Calculated properties

## ZrVN2 (Pmma)
HISS results
calculated band gap: 0.00 eV

## ZrSi₃C₄ (R3m, no. 160), fixed TiSi₃C₄ cell
GGA-PBEsol results
calculated band gap: 1.06 eV

## VCu₃ (I4/mmm, no. 139)
HSE results
calculated band gap: 0.00 eV

## Sr₄As₂ClBr (P2/m, no. 10)
WC results
calculated band gap: 1.22 eV

## ScTi₂Si₂ (P4/mbm, no. 127)
HSE results
calculated band gap: 0.00 eV

## Pt3Ge (Pm-3m), on the lattice of Ni3Ge
GGA-PBEsol results
calculated band gap: 0.00 eV

## SrAl5 (F-43m), on the lattice of SrMg5
LDA results
calculated band gap: 0.00 eV

## CdZn₂S₂Se (I-4m2, no. 119), at 1 GPa
HSE results
calculated band gap: 2.50 eV